| compound | space group | system | functional | remark | result |
|---|---|---|---|---|---|
| amorphous InGaZnO_x (In/Ga/Zn molar ratio 3/1/2) | - | O atom (bonded to 2 In and 2 Zn; 3.42 Å from the defect) at an O vacancy holding one H (charge -1; as H on metal; the missing O was bonded to 1 In, 1 Ga and 2 Zn; nearest metals Ga at 2.0 Å, Zn at 2.1 Å, Zn at 2.1 Å, In at 2.5 Å and Ga at 3.3 Å) | HSE06 on r2SCAN geometries | such values missed their lab check; a learned potential made the glass; it may ionize in a larger cell; metals trap two of the electrons, and in HSE06 such forms are almost never as stable as charge +1; the sign means little, as η is near 1 | C_Q(¹⁷O) -1.75 MHz |
| (111) SrF₂ surface | - | reaction Sr* + 2 F* + 2 SiI4(g) → Sr vacancy + SrI2(g) + 2 SiFI3(g) at a top Sr atom (originally bonded to 7 F), cell area 1.29 nm² | ωB97M-V//r2SCAN+rVV10 | r2SCAN+rVV10 missed its lab check on which materials etch | ΔE_overall per atom removed 4.84 eV |
| F-terminated β-Ga₂O₃(010) (11.6 F/nm²) | - | ligand transfer F* + SiBr(CH3)3 → Br* + SiF(CH3)3, which hands Br to a top Ga atom (originally bonded to 3 F and 2 O), cell area 1.37 nm² | RPBE//r2SCAN+rVV10 | not checked against measurements; the surface is metastable, as it has a lower form | energy of the deepest minimum found relative to the separated reactants -0.66 eV |
| solid FeNi2(acac)3(hfac)4 | - | molecular crystal, space group P21, 2 formula units per primitive cell, an ordered model of a disordered crystal | rev-vdW-DF2 | - | Fe-O bond length (avg.) 2.024 Å; Ni-O bond length (avg.) 2.042 Å; min. intermol. F-H dist. 2.39 Å; shortest nonbonded F...F distance between molecules 2.77 Å; shortest nonbonded H...H distance between molecules 2.29 Å; min. intermol. Ni-F dist. 4.03 Å |
| amorphous In-Ga mixed oxide with a molar In-to-Ga ratio of 1:1 | - | O atom (bonded to 1 In and 2 Ga; 3.37 Å from the defect) at an O vacancy holding one H (charge -1; as H on metal; the missing O was bonded to 2 In and 1 Ga; nearest metals Ga at 1.9 Å, In at 2.3 Å, In at 2.5 Å, In at 3.6 Å and Ga at 3.7 Å) | r2SCAN meta-GGA | such values missed their lab check; a learned potential made the glass; it may ionize in a larger cell; metals trap two of the electrons, and in HSE06 such forms are almost never as stable as charge +1 | C_Q(¹⁷O) 5.19 MHz; EFG asymmetry parameter η 0.36 |
| Bi3SbTe6 | R-3m | interstitial F, an ordered alloy | HSE06 hybrid DFT | a lower state may be missing; this method missed its lab check | maximum stable charge state 1 e; lowest stable charge state -1 e |
| Mg₃CdTe₄ | P4̄3m, No. 215 | La_Cd, ordered alloy, chemical potentials referenced to the elemental phases | rev-vdW-DF2 with HSE06 band edges | not checked against measurements | energy of defect formation with the Fermi level at the gap centre -1.33 eV; lowest-formation-energy charge state at midgap 1 e |
| non-crystalline Al₂O₃ layer over a non-crystalline InGaZnO₄ underlayer | - | In atom (bonded to 5 O at 2.15 to 2.32 Å and 1 N at 2.27 Å; bonded to the added N; 1.1 Å into the amorphous InGaZnO4 from the interface) at an O vacancy with added N (charge +1; 0.1 Å into the amorphous InGaZnO4 from the interface) in a stack | HSE06 ΔSCF | atoms' shifts narrowly missed their lab check; one small model of the interface; includes a wider rearrangement of the stack | EB − ⟨EB⟩ for In 3d (average taken inside the amorphous InGaZnO₄ without the defect) 0.03 eV |
| interstitial F at the coincidence interface of Si-terminated NiSi2(111) with N-terminated TiN(111) | - | one solute atom per 0.88 nm², matched at 7:12 surface cells, rotated by 10.9°, TiN strained by -2.8% and -2.8% | r2SCAN meta-GGA | this method missed its lab check; an idealized interface, with no sites tried inside the TiN; the fracture surfaces are metastable; the conductor would break within itself first | Rice-Wang ΔW_sep per solute, solute retained on the cleaved TiN surface (< 0 embrittling) -1.53 eV; change in Griffith work of interfacial separation due to the solute, per unit area, solute on the TiN free surface after cleavage -0.28 J m⁻² |
| trinickel silicide | Pm3̄m, No. 221 | site-exchange disorder, Bragg–Williams order parameter 0.74, with 1 for perfect order and 0 for complete disorder, initialized ferromagnetically | r2SCAN on PBEsol geometries | this functional tends to overestimate metals' moments | DOS at EF 0.58 states/(eV atom); energy per atom relative to the perfect crystal 0.091 eV per atom |
| Ti2AlC | P63/mmc | Ni on C's site | PBEsol on r2SCAN geometries | not checked against measurements | dissolution energy of Ni with bulk Ni and diamond as reference states 3.11 eV |
| fcc Cu Σ3(112)[11̄0] symmetrical tilt grain boundary with Au solute | - | solute in place of a boundary-plane Cu atom, 1 per 0.63 nm² | r2SCAN meta-GGA | this method missed its lab check | segregation energy relative to a substitutional site in bulk Cu (negative = favorable segregation) -0.11 eV |
| metal-insulator-metal stack (amorphous SiO₂, Mo(110) electrodes, O excess of 1.8 atoms/nm²) | - | O atom (bonded to 2 Mo at 1.97 to 2.08 Å and 1 La at 2.21 Å; bonded to the added La; 1.3 Å outside the electrode's outer plane) at La on Mo's site (1.6 Å into the amorphous SiO2 from the electrode's outer plane) in a stack | LAK ΔSCF on r2SCAN geometries | atoms' shifts narrowly missed their lab check; one small model of the interface; the stack has a lower, rebuilt form; includes a wider rearrangement of the stack; atoms move off their sites; the shift's zero is unsure by a few tenths of an eV | O 1s core-level shift relative to the mean binding energy 3 to 5.5 Å from the metal in defect-free amorphous SiO₂ -2.51 eV |
| gas-phase dissociative electron attachment e⁻ + PdCl2(tmeda) → PdCl(tmeda)⁻ (rearranged) + Cl | - | tmeda: tetramethylethylenediamine | ωB97M-V//ωB97X-D3(BJ) | not checked against measurements | thermochemical threshold Eth(0 K) 2.39 eV |
| fully F-covered Si(111) (one terminal F per top Si) | - | Al atom (in C2H6AlCl; bonded to 2 C and Cl, and to F of the surface) of reacted AlMe2Cl (turned into C2H6AlClF (with F from the slab, on Si)), coverage 0.87 × 10¹⁴ cm⁻² | HSE06 ΔSCF on r2SCAN+rVV10 geometries | its lab check passed, but had no case like this; an idealized termination; its calibration, in a metal, may not carry over; other products may be lower | Al 2p3/2 core-level binding energy (CLBE, from the surface's pre-adsorption vacuum level, aligned to one measured peak) 79.61 eV |
| adsorbate-free Re(0001) surface | - | ordered monolayer of the thiol C4H10S (R-SH → RS* + ½ H2, R = butyl), 1-molecule cell, 5.08 molecules/nm² | rev-vdW-DF2 | this kind of calculation missed its lab check | film thickness from the topmost atom of the uncoated substrate to the topmost atom of the monolayer, ignoring hydrogen 7.0 Å |
| bixbyite In2O3 | Ia-3 | C on O's site, net spin 0 μB at charge +6 and 1 μB at charge +5 | DD-r2SCAN | it has rearranged away from the named sites; one charge is never the lowest (negative U); an unsure charge correction | generalized coordinate change ΔQ, charge states +6/+5 3.26 amu^½ Å; maximum displacement of any atom between the q = +6 and q = +5 geometries 0.18 Å |
| amorphous In-Zn mixed oxide with a molar In-to-Zn ratio of 1:1 | - | Zn atom (bonded to 4 O; 3.99 Å from the defect) at interstitial H (charge -1; as a hydroxyl; nearest metals Zn at 2.5 Å, Zn at 2.5 Å, In at 2.6 Å, In at 2.9 Å and In at 3.1 Å) | HSE06 on r2SCAN geometries | such values missed their lab check; a learned potential made the glass; it may ionize in a larger cell; metals trap two of the electrons, and in HSE06 such forms are almost never as stable as charge +1; includes a lasting rearrangement of the glass | nuclear quadrupole coupling constant C_Q of ⁶⁷Zn 26.6 MHz |
| monoclinic zirconium(IV) oxide | P2₁/c, No. 14 | Ge_Zr–Cl_O pair, charge 0, spin 1/2, on the O site with 3 Zr at a mean 2.09 Å, about C1 symmetry, nucleus: Ge with 4 O at 1.82 to 2.16 Å and 1 Cl at 2.43 Å, part of the defect and with the most spin | PBEsol on HSE06 geometries | this charge is never the stable one; the isotropic part lacks core polarization | isotropic component of the germanium-73 hyperfine tensor -997 MHz; anisotropic ⁷³Ge hyperfine coupling constant b (A∥ = a + 2b) -9.17 MHz |
| β-Si3N4(0001) with 6.0 NH2 and 6.0 NH per nm² | - | reaction N-InMe(NH2)* + NH3 → N-In(NH2)2* + CH4 (co-reactant's ligand exchange; following N-H* + InMe3 → N-InMe2* + CH4 and then N-InMe2* + NH3 → N-InMe(NH2)* + CH4; the grafted In is bonded to one N and two NH2 of the surface), 1.50 nm² cell | r2SCAN+rVV10 | - | product bond length r(In–N) for the newly formed bond 2.12 Å |
| germanium (space group Fd-3m) with a substitutional cadmium concentration of 1.4×10²¹ atoms/cm³ (3.12 at.%) | - | periodically repeated neutral dopants, lattice constants fixed at the undoped r2SCAN values, no SOC, L-point conduction band edge | LAK on r2SCAN geometries | not checked against measurements | EV(doped) − EV(undoped) with the host cores aligned 0.467 eV; retained spectral weight at the valence band maximum (VBM) 77 %; percentage contribution of cadmium to the valence band maximum (VBM) 8.5 %; energy shift of the bottom of the conduction band on doping, with the cores of the host atoms lined up 0.135 eV; Bloch character retained by the conduction band edge 84 %; Cd contribution to the conduction band minimum 0.8 % |
| aqueous conversion of [VO(C6H5O7)(OH)(H2O)]⁻ (distorted octahedral, singlet, ligand bound by 1 alcohol O and 2 carboxyl O, protonated at carboxyl O) to [VO2(C6H6O7)(H2O)]⁻ (trigonal bipyramidal, singlet, ligand bound by 1 alcohol O and 1 carboxyl O, protonated at carboxyl O ×2) | - | balanced by liquid water; ligand, in any protonation state: citrate | LC-ωPBE-D3(BJ)/SMD//B3LYP-D4 with no outer waters | not checked against measurements | change in standard Gibbs free energy at 25 °C -6.0 kJ mol⁻¹ |
| reaction NO* → N* + O* on Si/Ti-terminated C54-TiSi2(131) (axes a < b < c) | - | - | rev-vdW-DF2 | not checked against measurements | ΔE_rxn (species adsorbed separately) -3.15 eV |
| gaseous MoO2(NH2)(iPr-amd)⁺ | - | doublet, cation of: amido(N,N'-diisopropylacetamidinato)dioxomolybdenum | ωB97X-D3(BJ) | - | largest ∠N–Mo–O 121 deg; oxygen–molybdenum–oxygen angle 112 deg |